An isolated sheet of As2O3 (arsenic(III) oxide) [Fdd2] (2 layers) was studied in PBE+D3(BJ), where its cleavage energy Ecl equals 0.22 J/m².
A sheet of BiSb3SeTe5 [Cm] (2 layers) was studied in PBE+D3(BJ), where its cleavage energy Ecl equals 0.45 J/m².
Within PBE+D3(BJ), a sheet of Hf4ZrSe10 [C2/m] (1 layer) is found to have a cleavage energy Ecl of 0.43 J/m².
An isolated sheet of SnSb2Te4 [R-3m] (1 layer) was studied in r²SCAN+rVV10, where its cleavage energy Ecl equals 0.31 J/m².
Within PBE+D3(BJ), an isolated sheet of BiSb3Te6 [Pm] (2 layers) is found to have a cleavage energy Ecl of 0.45 J/m².
Within PBE+D3(BJ), a sheet of SnGeS2Se2 [Pm] (1 layer) is found to have a cleavage energy Ecl of 0.35 J/m².
A sheet of Bi2InSbTe3Se3 [Cm] (1 layer) was studied in PBE+D3(BJ), where its cleavage energy Ecl equals 0.42 J/m².
An isolated sheet of graphite (carbon) [P6_3/mmc] (3 layers) was studied in rev-vdW-DF2 (remark: doubtful: differences from other cells or methods may come from unequal k-meshes, smearings or other settings), where its cleavage energy Ecl equals 0.39 J/m².